Calculated properties

| Crystal | Case | Theory | Remark | Bulk energy of the parent phase with respect to monoclinic P21/c bulk [meV per cation] |
|---|---|---|---|---|
| a free-standing (011) film of 8 cation layers cut from polar orthorhombic (Pca21) ZrO2 | polar axis c, with 1 × (O²⁻ added on the positive face and O²⁻ taken off on the negative face) per 38 Å² cell | PBEsol on r2SCAN+rVV10 geometries | not checked against measurements | 52.3 |
| a free-standing (010) film of 4 cation layers cut from antipolar orthorhombic (Pbca) HfO2 | indexed on a 10.0 × 5.2 × 5.0 Å cell, bare | r2SCAN on r2SCAN+rVV10 geometries | not checked against measurements | 44.1 |